When orthorhombic CaTa3ON5 (Iba2) is calculated with HSE06, of the electrons alone, at long wavelengths, the birefringence Δn is 0.095 and the refractive index n is 2.791.
We ran r2SCAN, of the electrons alone, at long wavelengths on tetragonal KGaTe2 (I4/mcm) and found that its birefringence Δn is 0.449 and its refractive index n is 2.623.
When triclinic Mg2Ga2(CN2)5 (P-1) is calculated with r2SCANh, of the electrons alone, at long wavelengths, the birefringence Δn is 0.590 and the refractive index n is 1.904.
We ran r2SCANh, of the electrons alone, at long wavelengths on rhombohedral BeTiO3 (R-3) and found that its birefringence Δn is 0.359 and its refractive index n is 2.079.
As measured, KNbO3 (Amm2) has a refractive index of 2.33 (at 633 nm). As measured, KNbO3 (orthorhombic, Amm2) has a size of the birefringence of 0.1789 (single crystal, at 532 nm). When rhombohedral KNbO3 (R-3) is calculated with r2SCANh, of the electrons alone, at long wavelengths, the birefringence Δn is 0.297 and the refractive index n is 1.860.
We ran B3LYP, of the electrons alone, at long wavelengths on orthorhombic Sc2SnO4 (Pnma) and found that its birefringence Δn is 0.189 and its refractive index n is 2.273.
When orthorhombic LuVO3 (Pnma) is calculated with HSE06, on the structure from r2SCAN+U, of the electrons alone, at long wavelengths, the birefringence Δn is 0.055 and the refractive index n is 2.169.
We ran r2SCANh, of the electrons alone, at long wavelengths on tetragonal CsLu(O2)2 (I4_1/a) and found that its birefringence Δn is 0.016 and its refractive index n is 1.647.
When tetragonal RbHg2GaO4 (P4_2/n) is calculated with r2SCANh, of the electrons alone, at long wavelengths, the birefringence Δn is 0.289 and the refractive index n is 1.711.
When monoclinic LaGdCuTiO6 (Pc) is calculated with HSE06, on the structure from r2SCAN+U, of the electrons alone, at long wavelengths, the birefringence Δn is 0.072 and the refractive index n is 2.228.
We ran PBE0, of the electrons alone, at long wavelengths on rhombohedral NaScTi2O6 (R3) and found that its birefringence Δn is 0.529 and its refractive index n is 1.894.
When tetragonal Ga4SiTe4 (I-4) is calculated with HSEsol, of the electrons alone, at long wavelengths, the birefringence Δn is 0.021 and the refractive index n is 3.144.